DFT results

compound; case; theory; static relative permittivity
thortveitite-type scandium pyrosilicate; -3% biaxial strain in the (100) plane; r²SCAN+D3(BJ)-ATM; 9.6